DFT results

compound; symmetry; measured; method; result
zirconium tritelluride (ZrTe3); #129; ZrTe3 (P21/m): density 6970 kg/m³; r2SCAN meta-GGA; "calculated density 6.642 g/cm3; average distance from each atom to its closest neighbor 2.967 angstrom; unit-cell edge length a 4.111 angstrom; lattice parameter c 14.02 angstrom; ⟨d⟩ from the Zr site to its 6 NNs 2.983 angstrom"
Ti2MnFeCu2Al2; #115; -; GGA-PBEsol; "calculated density 6.352 g/cm3; average distance from each atom to its closest neighbor 2.540 angstrom; unit-cell edge length a 4.146 angstrom; lattice parameter c 5.894 angstrom; ⟨d⟩ from the Cu site to its 8 NNs 2.543 angstrom"